| Formula | Space group | Case | Theory | Result |
|---|---|---|---|---|
| Cd2SSe | P-6m2 | - | PBEsol | lowest zone-center optical phonon frequency (negative if imaginary) 60.57 1/cm |
| rock-salt indium monotelluride | - | ε = -3% along [001], all other strain components zero | PET-OMat-S (machine-learned potential) | lowest zone-center optical phonon frequency (negative if imaginary) 62.58 1/cm |
| NbSi5C3Ge3 | P3m1 | - | PET-OMAD-S (machine-learned potential) | lowest zone-center optical phonon frequency (negative if imaginary) -40.20 1/cm |
| SnHgSeTe | R3m | - | rVV10 | lowest zone-center optical phonon frequency (negative if imaginary) 57.38 1/cm |
| InAlNSb | P-4m2 | - | MACE-MPA-0 (machine-learned potential) | lowest zone-center optical phonon frequency (negative if imaginary) 32.80 1/cm |
| tetragonal C3Si | P-4m2 | - | PBEsol | lowest zone-center optical phonon frequency (negative if imaginary) 469.9 1/cm; mean high-frequency relative permittivity 7.202 |
| tetragonal YInN2 | P4/mmm | - | PET-OMAD-S (machine-learned potential) | lowest zone-center optical phonon frequency (negative if imaginary) 118.0 1/cm |
| cubic Pb2BiTaO6 | Fm-3m | - | SevenNet-l3i5 (machine-learned potential) | lowest zone-center optical phonon frequency (negative if imaginary) -203.5 1/cm |
| trigonal ordered Sc0.5In0.5N | P3m1 | - | MACE-MPA-0 (machine-learned potential) | lowest zone-center optical phonon frequency (negative if imaginary) 113.3 1/cm |
| monoclinic FeCoB2 | P2_1/m | - | MACE-MPA-0 (machine-learned potential) | lowest zone-center optical phonon frequency (negative if imaginary) 173.4 1/cm |
| GaAl5P3As3 | P3m1 | -1% biaxial strain in the (0001) plane | PBEsol | lowest zone-center optical phonon frequency (negative if imaginary) 47.50 1/cm; mean high-frequency relative permittivity 9.293; long-wavelength index of refraction (isotropic average) 3.048; ne − no 0.018 |
| CdHgSeTe | P3m1 | -1% uniaxial strain along [0001] | PBE+D3(BJ) | lowest zone-center optical phonon frequency (negative if imaginary) 19.29 1/cm |
| monoclinic Ga4PAs2Sb | Pm | lattice parameters set to In4PAs2Sb values | PET-MAD-S 1.6 (machine-learned potential) | lowest zone-center optical phonon frequency (negative if imaginary) 63.18 1/cm |
| cubic PbRuO3 | Pm-3m | - | PBEsol | lowest zone-center optical phonon frequency (negative if imaginary) -84.68 1/cm |
| rhombohedral KPCO | R3m | - | PBEsol | lowest zone-center optical phonon frequency (negative if imaginary) 70.40 1/cm; mean high-frequency relative permittivity 2.658; long-wavelength index of refraction (isotropic average) 1.630; ne − no 0.301 |
| rhombohedral KRbO8I2 | R-3m | - | MACE-MPA-0 (machine-learned potential) | lowest zone-center optical phonon frequency (negative if imaginary) -49.94 1/cm |
| cubic PtPdSi | F-43m | - | PET-MAD-S 1.6 (machine-learned potential) | lowest zone-center optical phonon frequency (negative if imaginary) 171.8 1/cm |
| tetragonal InGa2As3 | I-4m2 | (001) plane strained biaxially by +1.6%, remaining dimensions unchanged | CHGNet 0.3.0 (machine-learned potential) | lowest zone-center optical phonon frequency (negative if imaginary) 39.58 1/cm |
| SnSiO4 | I41/amd | - | PBEsol | lowest zone-center optical phonon frequency (negative if imaginary) 128.1 1/cm; mean high-frequency relative permittivity 3.909; long-wavelength index of refraction (isotropic average) 1.977; ne − no 0.016 |
| TaW3 | R-3m | - | PET-OMAD-S (machine-learned potential) | lowest zone-center optical phonon frequency (negative if imaginary) -50.43 1/cm |
| rhombohedral Al2NP | R3m | - | PBEsol | lowest zone-center optical phonon frequency (negative if imaginary) 148.1 1/cm |
| trigonal YCuTe2 | P3m1 | (10-10) plane strained biaxially by +2.4%, remaining dimensions unchanged | PBEsol | lowest zone-center optical phonon frequency (negative if imaginary) 63.65 1/cm |
| rhombohedral KLaNBr | R3m | biaxial ε∥ = +1.6%, (11-20) plane | PBEsol | lowest zone-center optical phonon frequency (negative if imaginary) 66.29 1/cm; mean high-frequency relative permittivity 4.886; long-wavelength index of refraction (isotropic average) 2.211 |
| TlYS2 | R-3m | on the lattice of TlBiS2 | r2SCAN | lowest zone-center optical phonon frequency (negative if imaginary) 43.15 1/cm |
| trigonal Rh2PtNi | P3m1 | - | PET-OMat-S (machine-learned potential) | lowest zone-center optical phonon frequency (negative if imaginary) 65.50 1/cm |
| orthorhombic indium oxyfluoride (InOF) | Fddd | strained +2.25% in shear between [100] and [010] | PBEsol | lowest zone-center optical phonon frequency (negative if imaginary) -40.36 1/cm |
| rhombohedral Mg4OSe3 | R3m | - | PBE | lowest zone-center optical phonon frequency (negative if imaginary) -82.47 1/cm |
| orthorhombic TaOS | Cmmm | - | SevenNet-0 (machine-learned potential) | lowest zone-center optical phonon frequency (negative if imaginary) 40.40 1/cm |
| hexagonal SnSeTe | P6_3mc | - | PBE+D3(BJ) | lowest zone-center optical phonon frequency (negative if imaginary) -52.54 1/cm |
| W2AlN3 | P-6m2 | - | SevenNet-0 (machine-learned potential) | lowest zone-center optical phonon frequency (negative if imaginary) -25.88 1/cm |
| MgGeN2 | P3m1 | - | PET-OMat-S (machine-learned potential) | lowest zone-center optical phonon frequency (negative if imaginary) 141.3 1/cm |
| orthorhombic MgPbS2 | Pmmn | ε = +2% along [100], all other strain components zero | PBEsol | lowest zone-center optical phonon frequency (negative if imaginary) -71.06 1/cm; mean high-frequency relative permittivity 9.547; long-wavelength index of refraction (isotropic average) 3.090 |